First-principles data

amorphous In-Ga oxide (In:Ga = 1:5), O atom (bonded to 1 In and 2 Ga; 2.73 Å from the defect) at interstitial H (charge -1; as H on metal; nearest metals Ga at 1.6 Å, In at 2.0 Å, In at 3.3 Å, Ga at 3.4 Å and Ga at 3.5 Å) | r2SCAN meta-GGA (remark: not checked against measurements; a learned potential made the glass; usually not the lowest form at this charge; without the cell's charged background, about 0.2 eV higher per unit of positive charge; with the core hole its sign may differ) | O 1s binding energy shift without final-state effects, relative to the O average in the defect-free film: 0.03 eV | ΔEB(O 1s, initial state) with respect to the same site in the defect-free cell: -0.25 eV
amorphous InGaZnO_x (In/Ga/Zn molar ratio 1/3/6), O atom (bonded to 2 Ga and 2 Zn; 3.36 Å from the defect) at an O vacancy (charge +2; the missing O was bonded to 1 Ga and 3 Zn; nearest metals Zn at 2.0 Å, Zn at 2.0 Å, Ga at 2.2 Å, Zn at 2.8 Å and Ga at 3.0 Å) | r2SCAN meta-GGA (remark: not checked against measurements; a learned potential made the glass; includes a lasting rearrangement of the glass; without the cell's charged background, about 0.2 eV higher per unit of positive charge; with the core hole its sign may differ) | O 1s binding energy shift without final-state effects, relative to the O average in the defect-free film: 0.85 eV | ΔEB(O 1s, initial state) with respect to the same site in the defect-free cell: 0.01 eV
non-crystalline Ga-Zn oxide of metal composition Ga:Zn = 1:5, O atom (bonded to 4 Zn; 2.90 Å from the defect) at interstitial H (charge -1; as a hydroxyl; nearest metals Zn at 2.4 Å, Zn at 2.5 Å, Zn at 2.6 Å, Zn at 2.6 Å and Zn at 2.8 Å) | r2SCAN meta-GGA (remark: not checked against measurements; a learned potential made the glass; it may ionize in a larger cell; metals trap two of the electrons, and in HSE06 such forms are almost never as stable as charge +1; includes a lasting rearrangement of the glass; without the cell's charged background, about 0.2 eV higher per unit of positive charge; with the core hole its sign may differ) | O 1s binding energy shift without final-state effects, relative to the O average in the defect-free film: -0.07 eV | ΔEB(O 1s, initial state) with respect to the same site in the defect-free cell: 0.04 eV
non-crystalline In-Zn oxide of metal composition In:Zn = 1:2, O atom (bonded to 2 In and 2 Zn; 2.52 Å from the defect) at an O vacancy (charge +2; the missing O was bonded to 2 In and 2 Zn; nearest metals In at 2.2 Å, Zn at 2.2 Å, In at 2.3 Å, Zn at 2.8 Å and Zn at 3.4 Å) | r2SCAN meta-GGA (remark: not checked against measurements; a learned potential made the glass; without the cell's charged background, about 0.2 eV higher per unit of positive charge; with the core hole its sign may differ) | O 1s binding energy shift without final-state effects, relative to the O average in the defect-free film: -0.09 eV | ΔEB(O 1s, initial state) with respect to the same site in the defect-free cell: -0.12 eV
amorphous In-Ga-Zn oxide (In:Ga:Zn = 2:1:3), O atom (bonded to 4 Zn; 3.03 Å from the defect) at an O vacancy (charge 0; the missing O was bonded to 2 In and 2 Zn; nearest metals Zn at 1.4 Å, In at 1.8 Å, Zn at 1.9 Å, In at 2.5 Å and In at 3.5 Å) | r2SCAN meta-GGA (remark: not checked against measurements; a learned potential made the glass; with the core hole its sign may differ) | O 1s binding energy shift without final-state effects, relative to the O average in the defect-free film: 0.10 eV | ΔEB(O 1s, initial state) with respect to the same site in the defect-free cell: 0.06 eV
non-crystalline In-Zn oxide of metal composition In:Zn = 5:1, O atom (bonded to 2 In and 1 Zn; to 3 In and 1 Zn without the defect; 3.49 Å from the defect) at an O vacancy (charge 0; the missing O was bonded to 3 In and 1 Zn; nearest metals In at 2.1 Å, Zn at 2.1 Å, In at 2.1 Å, In at 2.4 Å and In at 3.8 Å) | r2SCAN meta-GGA (remark: not checked against measurements; a learned potential made the glass; it may ionize in a larger cell; with the core hole its sign may differ) | O 1s binding energy shift without final-state effects, relative to the O average in the defect-free film: -0.02 eV | ΔEB(O 1s, initial state) with respect to the same site in the defect-free cell: -0.12 eV
amorphous InGaZnO_x (In/Ga/Zn molar ratio 1/4/1), O atom (bonded to 1 In, 1 Ga and 1 Zn; 3.89 Å from the defect) at an O vacancy (charge +2; the missing O was bonded to 1 In and 2 Ga; nearest metals Ga at 2.1 Å, In at 2.1 Å, Ga at 2.6 Å, Ga at 3.0 Å and In at 3.5 Å) | r2SCAN meta-GGA (remark: not checked against measurements; a learned potential made the glass; without the cell's charged background, about 0.2 eV higher per unit of positive charge; with the core hole its sign may differ) | O 1s binding energy shift without final-state effects, relative to the O average in the defect-free film: -0.31 eV | ΔEB(O 1s, initial state) with respect to the same site in the defect-free cell: 0.19 eV
InGaZnO₄ in the amorphous phase, O atom (bonded to 2 In and 1 Ga; 2.58 Å from the defect) at interstitial H (charge +1; as a hydroxyl; nearest metals In at 2.5 Å, Zn at 2.5 Å, Zn at 2.5 Å, Ga at 2.8 Å and Zn at 3.1 Å) | r2SCAN meta-GGA (remark: not checked against measurements; a learned potential made the glass; without the cell's charged background, about 0.2 eV higher per unit of positive charge; with the core hole its sign may differ) | O 1s binding energy shift without final-state effects, relative to the O average in the defect-free film: -0.19 eV | ΔEB(O 1s, initial state) with respect to the same site in the defect-free cell: 0.14 eV